Computed values

Ti₃MoGa₄ (space group Pmn2₁) by r2SCAN → mean Bader charge (Ti) 1.07 e, mean Bader charge (Mo) -0.29 e, mean Bader charge (Ga) -0.73 e
BaMn₂O₄ (space group P2₁/m) by r2SCAN+U shifted to the HSE06 gap → refractive index at long wavelengths 2.03, electronic permittivity 4.13, refractive index at 589 nm 2.09, birefringence at long wavelengths 0.254, birefringence at 589 nm 0.286, Abbe number 24